DFT results

At the r2SCAN level, Hf3VP4 [P3m1] shows a sizes of spin moments (with spin-orbit coupling, V) of 1.59 μB.